Simulation summary

the gas-phase reaction CoF2 + NH3 → CoF(NH2) + HF by ωB97M-V//PBE0-D3(BJ) in PySCF (remark: not checked against measurements) → reaction enthalpy at 298 K 67.7 kJ/mol
low-density non-crystalline InGaZnO4 (mass density 4.75 g/cm³), In atom (bonded to 5 O; 3.79 Å from the defect) at an O vacancy holding one H (charge -1; as H on metal; the missing O was bonded to 1 In, 2 Ga and 1 Zn; nearest metals Ga at 1.9 Å, Ga at 2.2 Å, In at 2.3 Å, Ga at 2.9 Å and Zn at 3.0 Å) by DFT-r2SCAN (remark: such values missed their lab check, which had only other elements; a learned potential made the glass; metals trap two of the electrons, and in HSE06 such forms are almost never as stable as charge +1) → quadrupole coupling C_Q of ¹¹⁵In 200 MHz, field-gradient asymmetry η 0.41
surface reaction CH3CH2OH_ads → CH3CHOH_ads + H_ads on Mo(110) with 10.7 × 10¹⁴ cm⁻² of preadsorbed F, A = 1.12 nm² by harmonic transition-state theory on optB88-vdW//rev-vdW-DF2 (remark: the same calculation in rev-vdW-DF2 missed its lab check on clean surfaces' barriers; the layer has a lower arrangement that the search missed; the barrier may be too high, as the path starts above the reactants' lowest state; the layer rearranges into a higher form than its reference, and a lower one may exist; any barrier to entering the layer is left out) → log10 of the reaction probability per collision from the gas (300 °C, if the layer doesn't block it) -3.8
Ni(EtCp) adsorbed on Ni(111) by RPBE//rev-vdW-DF2 (remark: the same calculation in rev-vdW-DF2 missed its lab check) → formation energy (against Ni(s), CH4(g) and H2(g)) 7.96 eV
isolated neutral Ne–Ge diatomic system, lowest-energy electronic solution found, head-on encounter, energy as ECM by scalar-relativistic MP2 (remark: not checked against measurements) → distance of closest approach (at 3000 eV) 0.2819 Å
gas-phase ion-pair dissociation e⁻ + AsOBr3 → AsBr3⁺ + O⁻ + e⁻ by r2SCAN-D4//ωB97X-D3(BJ) (remark: not checked against measurements) → thermochemical threshold energy at 0 K 11.22 eV
amorphous 1:1:2 indium-gallium-zinc oxide, O atom (bonded to 2 Ga and 1 Zn; 2.87 Å from the defect) at an O vacancy holding one H (charge +1; as H on metal; the missing O was bonded to 2 Ga and 1 Zn; nearest metals Ga at 1.8 Å, Ga at 2.1 Å, Ga at 3.2 Å, Zn at 3.4 Å and Zn at 3.4 Å) by DFT-r2SCAN (remark: such values missed their lab check; a learned potential made the glass; includes a lasting rearrangement of the glass) → quadrupole coupling C_Q of ¹⁷O -4.57 MHz, field-gradient asymmetry η 0.36
Ti2AlC (P63/mmc), O migration by the interstitial mechanism, in the fastest direction, within the (001) plane by RPBE + harmonic transition-state theory on rescaled r2SCAN geometries and vibrations (remark: not checked against measurements; one saddle of the network is mostly a move of host atoms, with an assumed prefactor; reaching this path from the most stable site may cost more) → log10 of the diffusivity in m²/s (100 °C) -22.6, log10 of the diffusivity in m²/s (400 °C) -15.1, log10 of the diffusivity in m²/s (800 °C) -11.6, activation energy of diffusion (Arrhenius slope at 400 °C) 1.24 eV, log10 of the diffusion prefactor D0 in m²/s (400 °C) -5.8